r2SCAN run on a-Ga-Zn-O (cation ratio Ga:Zn = 1:5), O atom (bonded to 2 Ga and 2 Zn; to 2 Ga and 1 Zn without the defect; 2.33 Å from the defect) at an O vacancy holding one H (charge +1; as H on metal; the missing O was bonded to 1 Ga and 3 Zn; nearest metals Ga at 1.8 Å, Zn at 2.0 Å, Zn at 2.5 Å, Zn at 2.7 Å and Ga at 3.2 Å) (remark: such values missed their lab check; a learned potential made the glass) finished: NQCC C_Q for ¹⁷O = -3.75 MHz, quadrupolar asymmetry parameter ηQ = 0.51
LAK on r²SCAN geometries run on amorphous In-Ga oxide (In:Ga = 3:1), O atom (bonded to 2 In and 2 Ga; 3.32 Å from the defect) at interstitial H (charge -1; as H on metal; nearest metals In at 1.9 Å, In at 1.9 Å, In at 2.4 Å, In at 3.1 Å and In at 3.2 Å) (remark: such values missed their lab check; a learned potential made the glass; usually not the lowest form at this charge) finished: NQCC C_Q for ¹⁷O = -3.19 MHz
HSE06 on r²SCAN geometries run on a-In-Zn-O (cation ratio In:Zn = 5:1), O atom (bonded to 4 In; 2.99 Å from the defect) at interstitial H (charge +1; as a hydroxyl; nearest metals In at 2.6 Å, In at 2.8 Å, In at 2.9 Å, In at 2.9 Å and In at 3.1 Å) (remark: such values missed their lab check; a learned potential made the glass) finished: NQCC C_Q for ¹⁷O = 3.59 MHz
HSE06 on r²SCAN geometries run on amorphous indium gallium zinc oxide with an atomic ratio of In:Ga:Zn = 1:4:1, O atom (bonded to 2 Ga and 1 Zn; 3.98 Å from the defect) at an O vacancy holding two H (charge 0; as two H on metals; the missing O was bonded to 1 In, 1 Ga and 1 Zn; nearest metals Ga at 1.7 Å, Zn at 2.1 Å, In at 2.3 Å, Ga at 3.3 Å and Ga at 3.7 Å) (remark: such values missed their lab check; a learned potential made the glass; the sign means little, as η is near 1) finished: NQCC C_Q for ¹⁷O = 5.43 MHz
LAK on r²SCAN geometries run on amorphous indium gallium zinc oxide with an atomic ratio of In:Ga:Zn = 1:1:2, O atom (bonded to 1 In, 1 Ga and 2 Zn; 2.88 Å from the defect) at an O vacancy holding two H (charge +2; as one H on metal and a hydroxyl; the missing O was bonded to 1 In, 1 Ga and 2 Zn; nearest metals Zn at 2.0 Å, Zn at 2.0 Å, In at 2.2 Å, Ga at 2.4 Å and Zn at 3.4 Å) (remark: such values missed their lab check; a learned potential made the glass) finished: NQCC C_Q for ¹⁷O = -2.63 MHz
HSE06 on r²SCAN geometries run on amorphous indium gallium zinc oxide with an atomic ratio of In:Ga:Zn = 3:1:1, O atom (bonded to 1 In, 1 Ga and 1 Zn; to 2 In, 1 Ga and 1 Zn without the defect; 3.77 Å from the defect) at interstitial H (charge -1; as a hydroxyl; nearest metals In at 2.4 Å, In at 2.7 Å, In at 2.7 Å, In at 3.0 Å and Ga at 3.2 Å) (remark: such values missed their lab check; a learned potential made the glass; the structure isn't a minimum in HSE06; it may ionize in a larger cell; metals trap two of the electrons, and in HSE06 such forms are almost never as stable as charge +1; the sign means little, as η is near 1) finished: NQCC C_Q for ¹⁷O = -4.56 MHz
HSE06 on r²SCAN geometries run on amorphous indium gallium zinc oxide with an atomic ratio of In:Ga:Zn = 2:1:1, O atom (bonded to 3 In and 1 Zn; 2.39 Å from the defect) at an O vacancy (charge 0; the missing O was bonded to 3 In and 1 Zn; nearest metals Zn at 1.5 Å, In at 2.1 Å, In at 2.1 Å, In at 2.6 Å and In at 3.5 Å) (remark: such values missed their lab check; a learned potential made the glass; it may ionize in a larger cell; the sign means little, as η is near 1) finished: NQCC C_Q for ¹⁷O = -3.90 MHz
HSE06 on r²SCAN geometries run on amorphous In2O3, O atom (bonded to 4 In; to 3 In without the defect; 3.74 Å from the defect) at interstitial H (charge -1; as a hydroxyl; nearest metals In at 2.6 Å, In at 2.7 Å, In at 2.9 Å, In at 3.2 Å and In at 3.2 Å) (remark: such values missed their lab check; a learned potential made the glass; metals trap two of the electrons, and in HSE06 such forms are almost never as stable as charge +1; includes a lasting rearrangement of the glass) finished: NQCC C_Q for ¹⁷O = 4.35 MHz
r2SCAN run on a-In-Zn-O (cation ratio In:Zn = 1:1), O atom (bonded to 1 In and 3 Zn at 1.90 to 2.13 Å), defect-free, quenched sample 7 (remark: such values missed their lab check; a learned potential made the glass; the sign means little, as η is near 1) finished: NQCC C_Q for ¹⁷O = -1.01 MHz, quadrupolar asymmetry parameter ηQ = 0.92
r2SCAN run on amorphous InGaZnO4 (cooled at 270 K/ps), O atom (bonded to 2 Ga and 1 Zn; 2.63 Å from the defect) at an O vacancy with one H 4.6 Å away (charge +1; as H on metal; the missing O was bonded to 1 In and 3 Zn; the metals nearest to the vacant site are Zn at 1.9 Å, Zn at 2.3 Å, In at 2.6 Å, Zn at 2.9 Å and Ga at 3.2 Å) (remark: such values missed their lab check; a learned potential made the glass; includes a lasting rearrangement of the glass) finished: NQCC C_Q for ¹⁷O = 5.95 MHz, quadrupolar asymmetry parameter ηQ = 0.45
HSE06 on r²SCAN geometries run on amorphous In-Ga-Zn oxide (In:Ga:Zn = 4:1:1), O atom (bonded to 3 In; 3.16 Å from the defect) at an O vacancy (charge +2; the missing O was bonded to 4 In; nearest metals In at 2.2 Å, In at 2.4 Å, In at 2.5 Å, In at 2.7 Å and In at 3.6 Å) (remark: such values missed their lab check; a learned potential made the glass) finished: NQCC C_Q for ¹⁷O = 6.07 MHz
LAK on r²SCAN geometries run on amorphous indium gallium zinc oxide with an atomic ratio of In:Ga:Zn = 10:1:1, O atom (bonded to 2 In and 2 Ga; to 2 Ga and 1 Zn without the defect; 2.22 Å from the defect) at an O vacancy with one H 3.3 Å away (charge -1; as H on metal; the missing O was bonded to 2 Ga and 1 Zn; the metals nearest to the vacant site are Ga at 1.6 Å, In at 2.0 Å, Ga at 2.2 Å, Zn at 3.3 Å and In at 3.7 Å) (remark: such values missed their lab check; a learned potential made the glass; it may ionize in a larger cell; metals trap two of the electrons, and in HSE06 such forms are almost never as stable as charge +1; includes a lasting rearrangement of the glass) finished: NQCC C_Q for ¹⁷O = 3.77 MHz
r2SCAN run on a-In-Zn-O (cation ratio In:Zn = 1:5), O atom (bonded to 2 In and 2 Zn; 2.87 Å from the defect) at an O vacancy holding one H (charge -1; as H on metal; the missing O was bonded to 2 In and 2 Zn; nearest metals Zn at 1.8 Å, In at 2.3 Å, In at 2.4 Å, Zn at 2.7 Å and Zn at 3.6 Å) (remark: such values missed their lab check; a learned potential made the glass; it may ionize in a larger cell; metals trap two of the electrons, and in HSE06 such forms are almost never as stable as charge +1) finished: NQCC C_Q for ¹⁷O = 2.60 MHz, quadrupolar asymmetry parameter ηQ = 0.20
r2SCAN run on amorphous indium gallium zinc oxide with an atomic ratio of In:Ga:Zn = 1:2:1, O atom (bonded to 1 In, 1 Ga and 1 Zn; to 1 In, 2 Ga and 1 Zn without the defect; 3.39 Å from the defect) at interstitial H (charge -1; as H on metal; nearest metals Ga at 1.5 Å, Zn at 2.3 Å, Ga at 3.1 Å, Ga at 3.2 Å and Ga at 3.2 Å) (remark: such values missed their lab check; a learned potential made the glass; usually not the lowest form at this charge) finished: NQCC C_Q for ¹⁷O = 4.93 MHz, quadrupolar asymmetry parameter ηQ = 0.52
LAK on r²SCAN geometries run on a-In-Ga-O (cation ratio In:Ga = 1:2), O atom (bonded to 2 In and 2 Ga; 3.89 Å from the defect) at interstitial H (charge -1; as H on metal; nearest metals In at 1.9 Å, In at 2.0 Å, Ga at 3.2 Å, Ga at 3.2 Å and In at 3.5 Å) (remark: such values missed their lab check; a learned potential made the glass; usually not the lowest form at this charge; includes a lasting rearrangement of the glass) finished: NQCC C_Q for ¹⁷O = -2.74 MHz
r2SCAN run on a-Ga-Zn-O (cation ratio Ga:Zn = 1:1), O atom (bonded to 3 Zn; 3.20 Å from the defect) at an O vacancy holding one H (charge +1; as H on metal; the missing O was bonded to 1 Ga and 2 Zn; nearest metals Ga at 1.7 Å, Zn at 2.0 Å, Zn at 2.2 Å, Zn at 2.9 Å and Zn at 3.8 Å) (remark: such values missed their lab check; a learned potential made the glass) finished: NQCC C_Q for ¹⁷O = 5.32 MHz, quadrupolar asymmetry parameter ηQ = 0.51
HSE06 on r²SCAN geometries run on amorphous indium gallium zinc oxide with an atomic ratio of In:Ga:Zn = 5:1:6, O atom (bonded to 2 In and 2 Zn; 3.92 Å from the defect) at interstitial H (charge -1; as H on metal; nearest metals Zn at 1.7 Å, In at 1.9 Å, Zn at 2.2 Å, Zn at 3.3 Å and In at 3.5 Å) (remark: such values missed their lab check; a learned potential made the glass; usually not the lowest form at this charge) finished: NQCC C_Q for ¹⁷O = -3.35 MHz
r2SCAN run on amorphous In-Zn oxide (In:Zn = 2:1), O atom (bonded to 2 In and 2 Zn; 3.37 Å from the defect) at an O vacancy holding two H (charge +2; as one H on metal and a hydroxyl; the missing O was bonded to 1 In and 2 Zn; nearest metals Zn at 1.7 Å, In at 2.1 Å, Zn at 2.5 Å, In at 3.4 Å and In at 3.5 Å) (remark: such values missed their lab check; a learned potential made the glass) finished: NQCC C_Q for ¹⁷O = 1.79 MHz, quadrupolar asymmetry parameter ηQ = 0.52
HSE06 on r²SCAN geometries run on amorphous In-Ga-Zn oxide (In:Ga:Zn = 2:1:3), O atom (bonded to 4 In at 2.11 to 2.47 Å), defect-free, quenched sample 6 (remark: such values missed their lab check; a learned potential made the glass; the sign means little, as η is near 1) finished: NQCC C_Q for ¹⁷O = 1.69 MHz
LAK on r²SCAN geometries run on amorphous Ga-Zn oxide (Ga:Zn = 1:2), O atom (bonded to 1 Ga and 2 Zn; 3.22 Å from the defect) at interstitial H (charge -1; as a hydroxyl; nearest metals Ga at 2.4 Å, Ga at 2.5 Å, Zn at 2.8 Å, Ga at 2.8 Å and Zn at 3.3 Å) (remark: such values missed their lab check; a learned potential made the glass; it may ionize in a larger cell; metals trap two of the electrons, and in HSE06 such forms are almost never as stable as charge +1; includes a lasting rearrangement of the glass) finished: NQCC C_Q for ¹⁷O = 4.32 MHz
LAK on r²SCAN geometries run on a-Ga-Zn-O (cation ratio Ga:Zn = 2:1), O atom (bonded to 3 Ga; 3.44 Å from the defect) at an O vacancy holding one H (charge +1; as H on metal; the missing O was bonded to 2 Ga and 2 Zn; nearest metals Zn at 1.9 Å, Ga at 1.9 Å, Zn at 2.4 Å, Ga at 2.4 Å and Zn at 3.4 Å) (remark: such values missed their lab check; a learned potential made the glass) finished: NQCC C_Q for ¹⁷O = 4.90 MHz
LAK on r²SCAN geometries run on amorphous indium gallium zinc oxide with an atomic ratio of In:Ga:Zn = 1:1:4, O atom (of a hydroxyl; neighbours Zn at 2.04 Å (which has 4 O), Zn at 2.16 Å (6 O), Zn at 2.19 Å (4 O); H at 0.964 Å; 0.96 Å from the defect) at interstitial H (charge -1; as a hydroxyl; nearest metals Zn at 2.5 Å, Zn at 2.7 Å, Zn at 2.8 Å, Zn at 2.8 Å and Ga at 3.0 Å) (remark: such values missed their lab check; a learned potential made the glass; metals trap two of the electrons, and in HSE06 such forms are almost never as stable as charge +1) finished: NQCC C_Q for ¹⁷O = -8.04 MHz, quadrupolar asymmetry parameter ηQ = 0.41
r2SCAN run on amorphous In-Ga oxide (In:Ga = 1:1), O atom (bonded to 2 In and 1 Ga; 3.86 Å from the defect) at an O vacancy (charge +2; the missing O was bonded to 1 In and 3 Ga; nearest metals Ga at 2.2 Å, Ga at 2.3 Å, Ga at 2.3 Å, In at 2.7 Å and Ga at 3.0 Å) (remark: such values missed their lab check; a learned potential made the glass) finished: NQCC C_Q for ¹⁷O = 4.77 MHz, quadrupolar asymmetry parameter ηQ = 0.48
r2SCAN run on amorphous indium gallium zinc oxide with an atomic ratio of In:Ga:Zn = 3:2:1, O atom (bonded to 1 In, 2 Ga and 1 Zn; 3.59 Å from the defect) at interstitial H (charge +1; as a hydroxyl; nearest metals Ga at 2.4 Å, In at 2.6 Å, Ga at 2.7 Å, Ga at 3.1 Å and Ga at 3.2 Å) (remark: such values missed their lab check; a learned potential made the glass; includes a lasting rearrangement of the glass; the sign means little, as η is near 1) finished: NQCC C_Q for ¹⁷O = 3.29 MHz, quadrupolar asymmetry parameter ηQ = 0.92
HSE06 on r²SCAN geometries run on amorphous In-Ga-Zn oxide (In:Ga:Zn = 1:3:2), O atom (bonded to 2 Ga and 1 Zn; 3.08 Å from the defect) at an O vacancy with one H 3.8 Å away (charge -1; as H on metal; the missing O was bonded to 3 Ga; the metals nearest to the vacant site are Ga at 1.4 Å, In at 2.1 Å, Zn at 2.4 Å, Ga at 3.3 Å and Ga at 3.4 Å) (remark: such values missed their lab check; a learned potential made the glass; metals trap two of the electrons, and in HSE06 such forms are almost never as stable as charge +1) finished: NQCC C_Q for ¹⁷O = 6.35 MHz
r2SCAN run on a-In-Ga-O (cation ratio In:Ga = 1:5), O atom (bonded to 1 In and 2 Ga; 2.74 Å from the defect) at interstitial H (charge +1; as a hydroxyl; nearest metals Ga at 2.2 Å, Ga at 2.5 Å, In at 2.6 Å, Ga at 2.8 Å and Ga at 3.0 Å) (remark: such values missed their lab check; a learned potential made the glass) finished: NQCC C_Q for ¹⁷O = 5.41 MHz, quadrupolar asymmetry parameter ηQ = 0.20
r2SCAN run on amorphous indium gallium zinc oxide with an atomic ratio of In:Ga:Zn = 2:3:1, O atom (bonded to 1 In, 1 Ga and 1 Zn at 1.83 to 2.09 Å), defect-free, quenched sample 6 (remark: such values missed their lab check; a learned potential made the glass) finished: NQCC C_Q for ¹⁷O = 4.48 MHz, quadrupolar asymmetry parameter ηQ = 0.66
HSE06 on r²SCAN geometries run on amorphous In-Zn oxide (In:Zn = 1:3), O atom (bonded to 2 In and 2 Zn at 2.02 to 2.31 Å), defect-free, quenched sample 6 (remark: such values missed their lab check; a learned potential made the glass) finished: NQCC C_Q for ¹⁷O = 3.96 MHz
HSE06 on r²SCAN geometries run on amorphous Ga₂O₃, O atom (bonded to 3 Ga; 3.34 Å from the defect) at interstitial H (charge -1; as a hydroxyl; nearest metals Ga at 2.4 Å, Ga at 2.6 Å, Ga at 2.6 Å, Ga at 2.7 Å and Ga at 2.8 Å) (remark: such values missed their lab check; a learned potential made the glass; metals trap two of the electrons; includes a lasting rearrangement of the glass) finished: NQCC C_Q for ¹⁷O = 5.04 MHz
LAK on r²SCAN geometries run on a-Ga-Zn-O (cation ratio Ga:Zn = 5:1), O atom (bonded to 3 Ga; 2.77 Å from the defect) at an O vacancy holding one H (charge +1; as H on metal; the missing O was bonded to 3 Ga; nearest metals Ga at 1.9 Å, Ga at 2.0 Å, Ga at 2.3 Å, Ga at 3.4 Å and Ga at 3.4 Å) (remark: such values missed their lab check; a learned potential made the glass) finished: NQCC C_Q for ¹⁷O = 4.84 MHz
LAK on r²SCAN geometries run on amorphous indium gallium zinc oxide with an atomic ratio of In:Ga:Zn = 2:1:2, O atom (neighbours Ga at 1.84 Å (which has 4 O), Zn at 2.00 Å (4 O), Zn at 2.07 Å (3 O), Zn at 2.28 Å (4 O); 2.63 Å from the defect) at interstitial H (charge -1; as H on metal; nearest metals Zn at 1.7 Å, Zn at 1.7 Å, In at 3.2 Å, In at 3.2 Å and Zn at 3.5 Å) (remark: such values missed their lab check; a learned potential made the glass; usually not the lowest form at this charge) finished: NQCC C_Q for ¹⁷O = 3.94 MHz, quadrupolar asymmetry parameter ηQ = 0.78
LAK on r²SCAN geometries run on amorphous indium gallium zinc oxide with an atomic ratio of In:Ga:Zn = 3:1:2, O atom (bonded to 1 In, 1 Ga and 1 Zn; to 1 Ga and 2 Zn without the defect; 2.56 Å from the defect) at an O vacancy holding two H (charge 0; as two H on metals; the missing O was bonded to 2 In, 1 Ga and 1 Zn; nearest metals In at 2.0 Å, In at 2.2 Å, Ga at 2.3 Å, Zn at 2.8 Å and Ga at 3.3 Å) (remark: such values missed their lab check; a learned potential made the glass; includes a lasting rearrangement of the glass) finished: NQCC C_Q for ¹⁷O = 4.30 MHz